- nickel, (111)-oriented surface, slab thickness = 4.1 Å: WC surface formation energy 2.2 J m-2 [experiment: Ni (Fm-3m): mean surface energy = 1.94 J/m² (at melting point, in vacuum, zero creep)]
- orthorhombic Ta2NbVN4 in Amm2: DFT (PBE) formation energy referenced to the Amm2 phases of TaNbN2 and TaVN2 12.21 meV atom⁻¹
- rhombohedral MgScGaO4 in R3m: DFT (PBEsol) average volume per atom 11 Å³/atom
- trigonal ordered GaAs0.5Sb0.5 in P3m1, (11-20)-oriented surface, slab thickness = 10.6 Å: LAK theoretical direct band gap 1.081 eV [experiment: bulk GaAs0.5Sb0.5 (alloy, F-43m): band gap = 0.81 eV]
- MgAl2 in P-3m1, (11-20) surface, 4.4 Å film: DFT-LDA (remark: doubtful) mean density of states in a window of roughly ±0.2 eV centred on E_F 0.514 states/eV per atom
- monoclinic Ag2PdSn in P21/m, (010)-oriented surface, slab thickness = 9.4 Å: DFT (PBEsol) surface formation energy 0.9 J m-2
- monoclinic ordered CuIn0.25Ga0.75O2 in P2/m, Pd at the Cu position (site 2 of 2), 12.5% Pd doping: hybrid DFT (HSE06) theoretical max. energy gap near E_F 1.140 eV, theoretical gap between the highest occupied and lowest unoccupied levels 1.140 eV, total spin magnetic moment of the cell 1 μB, maximum local spin moment 0.430 μB
- GeGaSbTe4, In at the Ge position in a sheet, 1/4 substitution: DFT (PBEsol) a 4.115 Å, thickness excluding van der Waals radii 10.52 Å, doped-site bond distance d_avg, averaged over the 3 nearest neighbours 2.853 Å, ΔA_atom/A_atom 1.298 %